orthorhombic ZrMoCr [#74] / DFT (r2SCAN) / maximum integrated spin magnetization within an atomic sphere: 2.24 μB / total energy of the lowest non-AM ordering minus that of the lowest AM ordering: -54 meV per magnetic atom